BaSr3S4 in P4/mmm | RS-DDH | calculated direct band gap: 3.649 eV
MnWC2 in P63/mmc | SevenNet-0 (machine-learned potential) | elastic stiffness constant C44: 108.6 GPa | Voigt-Reuss-Hill Poisson ratio ν_VRH: 0.352 | aggregate compressional wave velocity VP: 6.307 km s⁻¹ | polycrystalline shear wave velocity: 3.016 km s⁻¹ | θD from the mean sound velocity: 471.4 K